## surface obtained by adding 13.7 Br atoms per nm² to bare Cu(111), recoil ejection of CuBr from the surface, kick along the outward normal to the group CuBr as a whole with ligands that it shared with its neighbours, which has 3 Cu-Br and 1 Br-Cu bonds to the surface and whose Cu lies 1.39 Å below the highest atom, 0.66 nm² cell at 0 K
DFT (r2SCAN) results
remark: this method missed its lab check on differences between elements' cohesive energies
frozen-atom removal energy (to take neutral CuBr far away with every atom frozen): 3.75 eV

## HCl-modified (4.1 nm⁻²) reconstructed a-SiO₂ surface with free OH, recoil ejection of SiCl2 from the surface, kick along the outward normal to the group SiCl2 as a whole, which has 2 Si-O bonds to the surface and whose Si lies 1.29 Å below the highest atom, 1.45 nm² cell at 0 K
r2SCAN+rVV10 on r2SCAN geometries results
remark: not checked against measurements; a learned potential made the glass
frozen-atom removal energy (to take neutral SiCl2 far away with every atom frozen): 10.45 eV

## surface obtained by adding 1.3 N atoms per nm² to bare Mo(100), recoil ejection of MoN from the surface, kick along the outward normal to the group MoN as a whole with ligands that it shared with its neighbours, which has 9 Mo-Mo and 4 N-Mo bonds to the surface and whose Mo lies 0.60 Å below the highest atom, 0.79 nm² cell at 0 K
PBEsol on r2SCAN geometries results
remark: the same calculation in r2SCAN missed its lab check on differences between elements' cohesive energies
frozen-atom removal energy (to take neutral MoN far away with every atom frozen): 12.66 eV

## H-passivated Si(110) (one H per top Si) with 6.4 per nm² of supplementary H, recoil ejection of H from the surface, kick along the outward normal to the H atom, which has 1 H-Si bond to the surface and is outermost, 1.25 nm² cell at 0 K
PBEsol on r2SCAN geometries results
remark: the same calculation in r2SCAN missed its lab check on differences between elements' cohesive energies
frozen-atom removal energy (to take neutral H far away with every atom frozen): 3.86 eV

## hydroxylated monoclinic HfO2(001), with 7.6 bridging OH per nm², then modified (OH replaced by Cl: 5.7 per nm²), recoil ejection of HfCl from the surface, kick along the outward normal to the group HfCl as a whole with ligands that it shared with its neighbours, which has 4 Hf-O, 1 Hf-Cl and 1 Cl-Hf bonds to the surface and whose Hf lies 2.52 Å below the highest atom, 1.06 nm² cell at 0 K
r2SCAN+rVV10 on r2SCAN geometries results
remark: not checked against measurements
frozen-atom removal energy (to take neutral HfCl far away with every atom frozen): 19.64 eV

## Ge(100)-(2×1) with Cl-saturated dimers (1 Cl on each dimer Ge), recoil ejection of GeCl from the surface, kick 25° from the outward normal at a random open azimuth to the group GeCl as a whole, which has 3 Ge-Ge bonds to the surface and whose Ge lies 2.03 Å below the highest atom, 1.28 nm² cell at 0 K
PBEsol on r2SCAN geometries results
remark: the same calculation in r2SCAN missed its lab check on differences between elements' cohesive energies
frozen-atom removal energy (to take neutral GeCl far away with every atom frozen): 4.69 eV

## initially bare amorphous InGaZnO4, then modified (added HF: 6.0 per nm²), recoil ejection of F from the surface, kick along the outward normal to the F atom, which has 1 F-Zn and 1 F-In bonds to the surface and lies 0.38 Å below the highest atom, 1.16 nm² cell at 0 K
DFT (r2SCAN) results
remark: not checked against measurements; a learned potential made the glass
frozen-atom removal energy (to take neutral F far away with every atom frozen): 5.74 eV